Computed values

Within ωB97M-V/SMD//B3LYP-D4, the second intermediate in the aqueous cleavage of the In-As bond of In(OH)2(H2O)-AsH2 (a cluster model of InAs) by HF (6 further explicit waters, etchant at 1 mol/L, a path on which the metal first binds the new group; at this point: with the bond whole and a new group other than water on the metal) is found to have a WBI of the In–As bond to the leaving group of 0.48, a q_IAO(central In) of 1.46 e, an intrinsic atomic orbital (IAO) charge of the departing arsenic of 0.29 e and a Wiberg bond order of the new In–F bond of 0.38.
Within ωB97M-V/SMD//B3LYP-D4, the second transition state for In–As bond cleavage in InCl2(H2O)-AsH2 (InAs cluster model) by H3PO4 in aqueous solution (3 further explicit waters, etchant at 1 mol/L, a path on which the metal first binds the new group; at this point: 2 H transfers) is found to have a WBI of the In–As bond to the leaving group of 0.72, a q_IAO(central In) of 1.13 e and an intrinsic atomic orbital (IAO) charge of the departing arsenic of 0.03 e.